Computed values

tetragonal AlCu₂AgSe₄ (I4̄2m, no. 121) | r²SCAN | average Bader charge of Ag 0.36 e | average Bader charge of Cu 0.51 e | average Bader charge of Al 2.19 e | average Bader charge of Se -0.89 e
hexagonal Ga₂Ni₄ZrY (P6̄m2, no. 187) | r²SCAN | wavelength of the reflectance dip 410 nm | reflectance at the dip 42 %